Simulation summary

The reaction MoOCl4 → MoOCl3* + Cl* on OH-terminated disordered RuO2 layer on Ru(0001) at 3.8 OH/nm², modelling native ruthenium oxide (in-plane cell area 1.57 nm², pressure of the gas 10 Pa) was studied in transition-state theory on r²SCAN+rVV10 (remark: this method missed its lab check on sticking probabilities; a lower path may exist; a structure isn't fully relaxed; includes a rearrangement of the surface; its electronic state is in doubt; one patch of a glass that a learned potential made; with estimated vibrations), where its log10 of the prefactor of the reaction from the adsorbed state in s⁻¹ at 250 °C equals 12.8 and its decadic logarithm of the rate coefficient in s⁻¹ for reaction out of the adsorbed state at 250 °C equals 2.9.

the reaction CCHCHCHCC* → CCCHCHCC* + H* on Al/Ni-terminated NiAl(110) was studied in r²SCAN+rVV10//rev-vdW-DF2 (remark: not checked against measurements), where its reaction energy relative to isolated adsorbed species, without coadsorbate interactions equals 0.03 eV.